Calculated properties

- Eu$_{2}$IF$_{3}$ (space group #164): r2SCAN+rVV10 largest atomic moment 6.74 μB, magnetisation 1.40 T, lead of parallel spins over the best other order 1 meV per magnetic atom